Computed values

Within PBEsol on HSE06 geometries, a substitutional Ir impurity at the Al site in wurtzite AlN (P6_3mc) (charge +1, spin 1/2, about C1 symmetry, nucleus: Al with 4 N at 1.88 to 1.89 Å, 3.23 Å from the atom with the most spin) (remark: the isotropic part lacks core polarization) is found to have a ²⁷Al Fermi contact coupling A_iso of 26.5 MHz and a b(²⁷Al) = (A∥ − A_iso)/2 of 2.24 MHz. A substitutional Nb impurity at the Al site in corundum (Al2O3) (charge 0, spin 1, about C3 symmetry, nucleus: Al with 6 O at 1.84 to 1.97 Å, 2.86 Å from the atom with the most spin, mean of 3 alike) was studied in DD-PBE0 on HSE06 geometries (remark: the isotropic part lacks core polarization), where its ²⁷Al Fermi contact coupling A_iso equals 1.38 MHz and its b(²⁷Al) = (A∥ − A_iso)/2 equals 0.70 MHz.